Computed values

| Formula | Symmetry | Case | Functional | Remark | Result | measured |
|---|---|---|---|---|---|---|
| TiFe6Si6 | P6/mmm | - | PW91 | doubtful: it includes the strain energy of another functional's geometry | E_f -0.40 eV per atom | - |
| InGaSe2 | P-6m2, hexagonal | - | PBE+D3(BJ) | - | cell length a 3.896 angstrom; unit-cell parameter c 16.39 angstrom; ρ 5.280 g/cm^3; avg. NN distance rNN 2.556 angstrom | - |
| Li6BiAs | P4/mmm, tetragonal | - | PBEsol | - | E_f -0.61 eV per atom | - |
| gallium(II) selenide | - | sheet | PBE | - | calculated minimum vertical band gap 2.249 eV | - |
| PdNiSi2 | Pmn21, orthorhombic | +0.5% biaxial strain parallel to (100) | SCAN | - | calculated Eg 0.00 eV | - |
| WHf2SiO8 | Pm | - | r2SCAN | - | E_f -3.00 eV per atom | - |
| Ga5AlP4As2 | P3m1, trigonal | uniaxial [11-20] strain of +0.8% | PBE | - | calculated minimum vertical band gap 0.745 eV | - |
| RbMg4ScAs4 | P2/m, monoclinic | - | MACE-MPA-0 (machine-learned potential) | - | cell volume per atom 24.2 Å³/atom | - |
| TeMoO6 | Pmm2 | - | PET-OMat-S (machine-learned potential) | - | cell volume per atom 14.0 Å³/atom | - |
| TaNbN | P3m1 | +0.5% uniaxial strain along [0001] | PBEsol | - | mean transverse strain ε_trans -0.165 % | - |
| LaYAl2O6 | I-42m, tetragonal | +3% biaxial strain parallel to (100) | PBE | - | average electron effective mass 0.66 m_0 | - |
| cadmium selenide | F-43m, cubic | with the lattice vectors of CdS | HSE06 | - | calculated minimum vertical band gap 1.532 eV | unstrained CdSe (sphalerite, F-43m): band gap 1.7 eV (300 K, direct) |